Calculated properties

Compound & Symmetry & System & Functional & Result \\
\hline
ordered NiGe$_{0.5}$Si$_{0.5}$(110) & Pmm2 & 4.5 Å thick layer & DFT (PBEsol) & density of electronic states g(E) within roughly 0.2 eV on either side of the Fermi level 0.407 states/eV per atom \\
Au$_{2}$Mn(001) & I4/mmm & 12.9 Å thick layer & DFT (PBEsol) & density of electronic states g(E) within roughly 0.2 eV on either side of the Fermi level 0.517 states/eV per atom; spin polarization P close to the Fermi level -39.35 %; largest on-site spin moment 3.876 μB \\